Simulation summary

With harmonic transition-state theory on rev-vdW-DF2, we obtain for the reaction Ni(iPr-dad)2* → Ni(iPr-dad)* + iPr-dad* on Ni/Si-terminated NiSi(111) precovered with 1.3 N(CH3)2 per nm² (1.54 nm² cell, iPr-dad: 1,4-diisopropyl-1,4-diazabutadiene) (remark: this method missed its lab check on clean surfaces' barriers; the barrier may be too high, as the path starts above the reactants' lowest state; DFT didn't follow the whole path; may be too fast, as any rise to the separated fragments isn't counted) a log10 of the forward rate coefficient in s⁻¹ at 200 °C of 2.5, a log10 of the forward rate coefficient in s⁻¹ at 300 °C of 4.1 and a log10 of the forward rate coefficient in s⁻¹ at 400 °C of 5.3.
Calculations on the reaction SiH2Cl2* → SiHCl2* + H* on Si-terminated Mo3Si(110) precovered with 17.0 O per nm² (1.35 nm² cell) with harmonic transition-state theory on optB88-vdW//rev-vdW-DF2 (remark: the same calculation in rev-vdW-DF2 missed its lab check on clean surfaces' barriers; the surface itself rearranges; the layer rearranges into a lower form than its reference; it may split as it lands; the layer has a lower arrangement that the search missed; the barrier may be too high, as the path starts above the reactants' lowest state; counts from the reactant's rearranged layer; the top may be too high, as its layer is in a higher form than the reactant's; the search may have missed a lower arrangement of the layer; may include a further rebuilding of the surface) yield a log10 of the forward rate coefficient in s⁻¹ at 200 °C of -56.6, a log10 of the forward rate coefficient in s⁻¹ at 300 °C of -44.7 and a log10 of the forward rate coefficient in s⁻¹ at 400 °C of -36.4.
Calculations on the decomposition of surface-bound SiH4 to surface-bound SiH3 and H on Mo(321) with 5.4 coadsorbed Si atoms per nm² (1.11 nm² cell) with harmonic transition-state theory on r²SCAN+rVV10//rev-vdW-DF2 (remark: the same calculation in rev-vdW-DF2 missed its lab check on clean surfaces' barriers; an adsorbed state may be short-lived; it may split as it lands) yield a log10 of the forward rate coefficient in s⁻¹ at 200 °C of 12.9, a log10 of the forward rate coefficient in s⁻¹ at 300 °C of 12.9 and a log10 of the forward rate coefficient in s⁻¹ at 400 °C of 12.9.
With harmonic transition-state theory on r²SCAN+rVV10//rev-vdW-DF2, we obtain for the decomposition of surface-bound SiH4 to surface-bound SiH3 and H on Ru(10-15) with 8.9 coadsorbed O atoms per nm² (1.35 nm² cell) (remark: the same calculation in rev-vdW-DF2 missed its lab check on clean surfaces' barriers; the layer rearranges into a higher form than its reference, and a lower one may exist; it may split as it lands; the search may have missed a lower arrangement of the layer; the saddle is mainly another motion than the bond's breaking) a log10 of the forward rate coefficient in s⁻¹ at 200 °C of 9.3, a log10 of the forward rate coefficient in s⁻¹ at 300 °C of 9.8 and a log10 of the forward rate coefficient in s⁻¹ at 400 °C of 10.1.
With harmonic transition-state theory on RPBE//rev-vdW-DF2, we obtain for the decomposition of surface-bound HCOOH to surface-bound CHOH and O on Rh(111) with 9.9 coadsorbed F atoms per nm² (1.01 nm² cell) (remark: the barrier may be too high, as the path starts above the reactants' lowest state; only an estimate, as no saddle converged) a log10 of the forward rate coefficient in s⁻¹ at 200 °C of -19.8, a log10 of the forward rate coefficient in s⁻¹ at 300 °C of -14.1, a log10 of the forward rate coefficient in s⁻¹ at 400 °C of -10.1, a log10 kb (s⁻¹ per site, unit coverages) at 300 °C of -2.8 and a log10 γ (reaction probability per gas-phase collision with the surface, no blocking by the layer, 300 °C) of -26.9.
Calculations on the splitting of an adsorbed O2 molecule into 2 O adatoms on Cl-precovered Ir(111), Cl coverage 7.8 nm⁻² (1.03 nm² cell) with harmonic transition-state theory on rev-vdW-DF2 (remark: this method missed its lab check on clean surfaces' barriers; the layer rearranges into a higher form than its reference, and a lower one may exist; the search may have missed a lower arrangement of the layer) yield a log10 of the forward rate coefficient in s⁻¹ at 200 °C of 11.6, a log10 of the forward rate coefficient in s⁻¹ at 300 °C of 11.9, a log10 of the forward rate coefficient in s⁻¹ at 400 °C of 12.1 and a log10 kb (s⁻¹ per site, unit coverages) at 300 °C of 1.5.
With harmonic transition-state theory on optB88-vdW//rev-vdW-DF2, we obtain for the reaction Si2H6* → 2 SiH3* on Ni-terminated δ-Ni2Si(100) (axes b < a < c) precovered with 5.7 CO per nm² (1.05 nm² cell) (remark: the same calculation in rev-vdW-DF2 missed its lab check on clean surfaces' barriers; an adsorbate has partly split; it may split as it lands; the layer rearranges into a higher form than its reference, and a lower one may exist) a log10 of the forward rate coefficient in s⁻¹ at 200 °C of 9.2, a log10 of the forward rate coefficient in s⁻¹ at 300 °C of 9.9 and a log10 of the forward rate coefficient in s⁻¹ at 400 °C of 10.3.
Calculations on Al(CH3CH(CH2)CH3)2(Cp)* → Al(CH3CH(CH2)CH3)(Cp)* + CH3CH(CH2)CH3* on the Al/Ru-terminated RuAl(110) surface with harmonic transition-state theory on optB88-vdW//rev-vdW-DF2 (remark: the same calculation in rev-vdW-DF2 missed its lab check on barriers; an adsorbate's ring lies on the surface, and has nearly left its metal; the barrier may be too low, as DFT didn't follow the whole path) yield a log10 of the forward rate coefficient in s⁻¹ at 200 °C of 6.5, a log10 of the forward rate coefficient in s⁻¹ at 300 °C of 7.7, a log10 of the forward rate coefficient in s⁻¹ at 400 °C of 8.5 and a log10 kb (s⁻¹ per site, unit coverages) at 300 °C of 6.6.
Calculations on the reaction Mo((CH3)3CN)2(N(CH3)2)2* → Mo((CH3)3CN)2(CH3NCH2)(N(CH3)2)* + H* on Si-terminated tetragonal MoSi2(112) precovered with 4.8 CH3 per nm² (1.65 nm² cell) with harmonic transition-state theory on rev-vdW-DF2 (remark: this method missed its lab check on clean surfaces' barriers; the barrier may be too high, as the path starts above the reactants' lowest state; the surface itself rearranges; the layer rearranges into a higher form than its reference, and a lower one may exist; may be too fast, as any rise to the separated fragments isn't counted) yield a log10 of the forward rate coefficient in s⁻¹ at 200 °C of -7.2, a log10 of the forward rate coefficient in s⁻¹ at 300 °C of -3.9, a log10 of the forward rate coefficient in s⁻¹ at 400 °C of -1.6 and a log10 γ (reaction probability per gas-phase collision with the surface, no blocking by the layer, 300 °C) of -18.1.
Calculations on the reaction SiClI* → SiCl* + I* on Si/Ti-terminated C54-TiSi2(131) (axes a < b < c) with harmonic transition-state theory on RPBE//rev-vdW-DF2 (remark: no saddle was found on the path; further bonds break past the saddle) yield a log10 of the forward rate coefficient in s⁻¹ at 200 °C of 13.0, a log10 of the forward rate coefficient in s⁻¹ at 300 °C of 13.1, a log10 of the forward rate coefficient in s⁻¹ at 400 °C of 13.1 and a log10 kb (s⁻¹ per site, unit coverages) at 300 °C of 10.7.
Calculations on AlI3* → AlI2* + I* on Al/Ni-terminated NiAl(110) with 3.2 preadsorbed PF3 per nm² (0.94 nm² cell) with harmonic transition-state theory on r²SCAN+rVV10//rev-vdW-DF2 (remark: the same calculation in rev-vdW-DF2 missed its lab check on clean surfaces' barriers; it may split as it lands; the saddle has no imaginary mode on a rigid slab; the layer rearranges into a higher form than its reference, and a lower one may exist; an earlier saddle may be higher; may be too fast, as any rise to the separated fragments isn't counted) yield a log10 of the forward rate coefficient in s⁻¹ at 200 °C of 12.5, a log10 of the forward rate coefficient in s⁻¹ at 300 °C of 12.4 and a log10 of the forward rate coefficient in s⁻¹ at 400 °C of 12.3.
Calculations on Co(CO)4* → Co(CO)3* + CO* on I-precovered, Si-terminated CoSi2(111) (5.4 I/nm²) (1.12 nm² cell) with harmonic transition-state theory on optB88-vdW//rev-vdW-DF2 (remark: the same calculation in rev-vdW-DF2 missed its lab check on clean surfaces' barriers; the barrier may be too high, as the path starts above the reactants' lowest state; may be too fast, as any rise to the separated fragments isn't counted) yield a log10 of the forward rate coefficient in s⁻¹ at 200 °C of 6.6, a log10 of the forward rate coefficient in s⁻¹ at 300 °C of 7.5, a log10 of the forward rate coefficient in s⁻¹ at 400 °C of 8.2 and a log10 γ (reaction probability per gas-phase collision with the surface, no blocking by the layer, 300 °C) of -2.0.
With harmonic transition-state theory on rev-vdW-DF2, we obtain for breakdown of Ti(CH2)Cl3 already adsorbed on Si/Ti-terminated Ti5Si3(0001) into TiCl3* and CH2* (remark: this method missed its lab check on barriers; the program warned about an electronic state) a log10 of the forward rate coefficient in s⁻¹ at 200 °C of 11.7, a log10 of the forward rate coefficient in s⁻¹ at 300 °C of 12.0, a log10 of the forward rate coefficient in s⁻¹ at 400 °C of 12.2 and a log10 kb (s⁻¹ per site, unit coverages) at 300 °C of -0.7.
With harmonic transition-state theory on rev-vdW-DF2, we obtain for the reaction Ni(iPr-amd)* → Ni* + iPr-amd* on Al-terminated Ni2Al3(10-11) (iPr-amd: N,N'-diisopropylacetamidinate) (remark: this method missed its lab check on barriers) a log10 of the forward rate coefficient in s⁻¹ at 200 °C of 2.2, a log10 of the forward rate coefficient in s⁻¹ at 300 °C of 4.1, a log10 of the forward rate coefficient in s⁻¹ at 400 °C of 5.4 and a log10 kb (s⁻¹ per site, unit coverages) at 300 °C of 2.7.
With harmonic transition-state theory on RPBE//rev-vdW-DF2, we obtain for the reaction ZrCp2Cl2* → ZrCpCl2* + (Cp)* on Al-terminated D023-ZrAl3(110) (remark: DFT didn't follow the whole path) a log10 of the forward rate coefficient in s⁻¹ at 200 °C of 1.4, a log10 of the forward rate coefficient in s⁻¹ at 300 °C of 3.5, a log10 of the forward rate coefficient in s⁻¹ at 400 °C of 5.1, a log10 kb (s⁻¹ per site, unit coverages) at 300 °C of 1.3 and a log₁₀ of the surface reaction probability per collision from the gas phase at 300 °C of -14.2.
With harmonic transition-state theory on optB88-vdW//rev-vdW-DF2, we obtain for the reaction Al(CH3)2Cl* → Al(CH3)2* + Cl* on Al/Sc-terminated Al3Sc(111) precovered with 16.4 Al per nm² (1.16 nm² cell) (remark: the same calculation in rev-vdW-DF2 missed its lab check on clean surfaces' barriers; the surface itself rearranges; an adsorbed state may be short-lived; may be too fast, as any rise to the separated fragments isn't counted) a log10 of the forward rate coefficient in s⁻¹ at 200 °C of 9.1, a log10 of the forward rate coefficient in s⁻¹ at 300 °C of 9.8 and a log10 of the forward rate coefficient in s⁻¹ at 400 °C of 10.3.